{"compound": "diiron phosphide (Fe2P)", "space_group": "I4/mcm", "method": "SevenNet-l3i5 (machine-learned potential)", "wavenumber of the lowest-lying optical phonon at the Brillouin zone centre (negative if imaginary) [cm-1]": 40.98}
{"compound": "Ag2GeSiTe4", "space_group": "Fmm2", "method": "PBEsol", "B0 [GPa]": 39}
{"compound": "magnesium silicide (Mg2Si)", "space_group": "Fm-3m", "system": "(111) plane strained biaxially by -2%", "method": "HSE06", "calculated direct band gap [eV]": 2.557, "lab value": "unstrained Mg2Si (Fm-3m): smallest direct gap = 2.17 eV"}
{"compound": "In3MgBa2", "space_group": "Cm", "system": "under 1 GPa pressure", "method": "r2SCAN", "a [Å]": 12.16, "b lattice parameter [Å]": 5.193, "lattice constant c [Å]": 8.563, "theoretical density [g/cm^3]": 5.549, "average nearest-neighbor distance ⟨dNN⟩ [Å]": 3.182, "shortest Ba–X distance (X in the first shell) [Å]": 3.540}